compound; space group; case; functional; remark; result
MgCdZn2O4; P3m1; uniaxial [11-20] strain of +2.25%; DFT (PBEsol); -; "hole mass (harmonic mean over directions) 0.458 m_e; energy relative to the unstrained cell 1.817 meV/atom; uniaxial stress, positive in tension 2.063 GPa"
orthorhombic NaOH; -; +1.5% (001) biaxial strain; DFT (PBEsol); doubtful; hole mass (harmonic mean over directions) 1.317 m_e